Computed values

crystal & symmetry & system & theory & volume [Å³/atom] \\
\hline
Pt$_{3}$SnMoSe$_{10}$ & P3m1, trigonal & - & r2SCAN+rVV10 & 22.3 \\
Al$_{2}$TeO$_{6}$ & P$\bar{3}$1m, trigonal & (11$\bar{2}$0) biaxial strain, ε = +3% & HSE06 hybrid DFT & 9.6 \\